RPBE run on InAl2P2Sb (I-4m2) finished: electron effective mass m* = 0.13 m_e